First-principles data

Compound & System & Theory & Remark & ²⁹Si isotropic hyperfine coupling constant [MHz] & Axial spin-dipolar term b of the ²⁹Si A-tensor (A∥ = a_iso + 2b) [MHz] \\
\hline
diamond cubic silicon & C–vacancy pair, charge +1, spin 1/2, about C3v symmetry, nucleus: Si with 4 Si at 2.35 to 2.41 Å, 3.75 Å from the atom with the most spin, mean of 6 alike & PBEsol on HSE06 geometries & sensitive to the k-mesh; the isotropic part lacks core polarization & -5.20 & -1.34 \\